Calculated properties

crystal  space group  theory  remark  energy relative to the composition-weighted average of K6AsBi and Rb6AsBi in their P-6m2 forms [meV atom⁻¹]
RbK5AsBi  P-6m2  optB88-vdW  doubtful: it includes the strain energy of another functional's geometry  17.6